Calculations on a disordered solid solution of FeSi0.5Al0.5 (space group Pm-3m) with DFT-r2SCAN yield a formation energy of -0.2 eV atom⁻¹.